Experiment gives ScP (Fm-3m) a band gap of 1.1 eV.
Task: estimate the LDA+SOC result for rock-salt ScP [Fm-3m].
Answer: calculated band gap 0.00 eV

Task: estimate the SOGGA result for MoVO₂ [R3̄m, No. 166].
Answer: density of states within about 0.2 eV of the Fermi level 0.568 states/eV per atom and mean Fermi velocity 3.851 10⁵ m/s

Task: estimate the LDA result for SnTaMoS6 [P3m1] (at 3 GPa).
Answer: volume 17.7 Å³/atom

Q: What does LDA give for CdMgTe₂ [R3m, No. 160]?
A: The volume is 33.3 Å³/atom.